* TiIrSi2 [Pmc21], (010) surface, 14.0 Å film: MACE-MPA-0 (machine-learned potential) γ_surf 1.6 J/m²
* Fe3CoPt5Ni3 [P2/m, monoclinic]: GGA-PBE length of lattice vector a 5.321 Å, cell length b 3.787 Å, c-axis lattice parameter 8.282 Å, angle between the a and c axes of the conventional cell 105.9 deg
* cadmium sulphide (10-10) [P6_3/mmc, hexagonal], film thickness 13.2 Å: GGA-PBEsol computed direct band gap 0.605 eV; vs experiment: bulk CdS (P63mc): band gap = 2.42 eV (bulk)
* TiIrSi (010) [Pnma, orthorhombic], film thickness 5.8 Å: GGA-PBEsol mean nearest-neighbour (NN) spacing 2.456 Å, film thickness (nucleus to nucleus) 4.183 Å, separation of the closest pair of atoms 2.370 Å